Simulation summary

1. γ-Si3N4 (Fd-3m): r2SCAN+D4 static dielectric constant 11.9; vs experiment: Si3N4 (phase not stated): static permittivity 7 (microwave)